Computed values

## diamond (C), point defect Be_C, charge +1, spin 3/2, about Td symmetry, nucleus: C with 4 C at 1.53 to 1.55 Å, 3.9 Å from the atom with the most spin, mean of 12 alike
DD-PBE0 on HSE06 geometries results
A_iso(¹³C): 4.10 MHz
¹³C anisotropic hyperfine parameter b (A∥ = a + 2b): 1.75 MHz
spin density integrated over the atom's Voronoi cell: 0.037 electrons

## 3C-SiC (space group F-43m), point defect Au_Si, 3C polytype, charge -2, spin 1/2, about Cs symmetry, nucleus: C with 3 Si at 1.82 to 1.84 Å and 1 Au at 2.14 Å, with the most spin
PBEsol on HSE06 geometries results
A_iso(¹³C): 15.4 MHz
¹³C anisotropic hyperfine parameter b (A∥ = a + 2b): 19.1 MHz
spin density integrated over the atom's Voronoi cell: 0.203 electrons

## β-Si3N4, C_N-Si_N pair, charge +1, spin 1/2, on the N site with 3 Si at a mean 1.73 Å and the N site with 3 Si at a mean 1.73 Å, about C1 symmetry, nucleus: C with 4 Si at 1.86 to 1.88 Å, part of the defect, 1.88 Å from the atom with the most spin
PBEsol on HSE06 geometries results
remark: this charge is never the stable one
A_iso(¹³C): -3.16 MHz
¹³C anisotropic hyperfine parameter b (A∥ = a + 2b): 0.80 MHz
spin density integrated over the atom's Voronoi cell: 0.004 electrons